First-principles data

[r²SCAN+rVV10] short-circuited SrMoO3/KNbO3/SrMoO3 (001) capacitor with a tetragonal P4mm film and MoO2-terminated electrodes, 17 cation planes thick, ending in KO, cubic perovskite SrMoO3 strained to fit the film, abrupt single-domain model, at the interface that the polarization points away from (remark: not checked against measurements): number of contacts from film K to electrode Mo, normalized by interface area = 25.4 per nm², min. contact length (film K to electrode Mo) = 3.43 angstrom, mean contact distance between the film's potassium and the electrode's molybdenum atoms = 3.43 angstrom, number of contacts from film K to electrode Sr, normalized by interface area = 6.3 per nm², min. contact length (film K to electrode Sr) = 3.90 angstrom, mean contact distance between the film's potassium and the electrode's strontium atoms = 3.90 angstrom